Calculated properties

hexagonal C1 In1 Ti1 W1 (space group P6$_3$mc, no. 186) by r²SCAN -> compression modulus 173 GPa
hexagonal B6 Hf2 Mg1 (space group P6/mmm, no. 191) by AM05 -> density of states N(E) averaged over approximately E$_F$ ± 0.2 eV 0.163 states/eV per atom
tetragonal Ga2 Te5 (space group I4/m, no. 87), uniaxially strained by +2% along [100] by PET-OMat-S+D3(BJ) (machine-learned potential) -> strain energy 1.677 meV per atom, uniaxial normal stress (compression negative) 0.865 GPa
rhombohedral Ge1 I3 (space group R$\bar{3}$, no. 148), +1.5% equibiaxial strain in (10$\bar{1}$0) by r2SCAN+D3(BJ) -> average volume per atom 43.9 Å³/atom